A neutral Ge vacancy (next to 3 Hf and 6 Ti) in HfTiGe (space group P31m) (27-atom cell, from the pure elements) was studied in PET-MAD-S 1.6 (machine-learned potential), where its formation energy equals 2.89 eV.
An In substitutional on Pd in palladium boride (Pd2B) (space group Pnnm, orthorhombic) (1 in 16) was studied in r2SCAN, where its substitution energy E_sub equals 1.45 eV.
A Si substitutional on Ge in lithium scandium platinum germanide (LiScPtGe) (space group F-43m, cubic) (1 in 8) was studied in HSE06, where its calculated max. energy gap near E_F equals 1.376 eV and its calculated highest occupied to lowest unoccupied eigenvalue gap equals 1.376 eV.
A Sn substitutional on Ge (site 2 of 3) in Ge3Zr2TiO9 (space group P3, trigonal) (1 in 9) was studied in PET-OMat-S (machine-learned potential), where its substitution energy E_sub equals -0.36 eV.